Formula; Case; Functional; Remark; Stable charge with the Fermi level at the VBM of amorphous ZrO2 [e]; Stable charge with the Fermi level at the CBM of amorphous ZrO2 [e]
extra H atom at an interstitial site near the amorphous ZrO₂/amorphous Al₂O₃ interface; d = 2.7 Å from interface 1 into a-Al₂O₃, bonding: 1 O (q = +1), 1 Al (q = -1); HISS; "one site in one model; shallow levels aren't counted"; 1; -1